amorphous-phase SnO<sub>2</sub>
functional: r2SCAN on r2SCAN+rVV10 cells
remark: a learned potential made the glass
static dielectric constant: 14.66
electronic dielectric constant: 4.26

amorphous-phase Si<sub>4</sub>O<sub>5</sub>N<sub>2</sub>
functional: r2SCAN on r2SCAN+rVV10 cells
remark: a learned potential made the glass
static dielectric constant: 4.71
electronic dielectric constant: 2.55

amorphous-phase TiO<sub>2</sub>
functional: r2SCAN on r2SCAN+rVV10 cells
remark: a learned potential made the glass
static dielectric constant: 33.00
electronic dielectric constant: 5.44

amorphous-phase HfSiO<sub>4</sub>
functional: r2SCAN on r2SCAN+rVV10 cells
remark: a learned potential made the glass
static dielectric constant: 8.70
electronic dielectric constant: 3.03

hydrogenated amorphous silicon nitride (SiN:H) with 20% H
functional: r2SCAN on r2SCAN+rVV10 cells
remark: the glass is a bond-switching model
static dielectric constant: 6.71
electronic dielectric constant: 3.53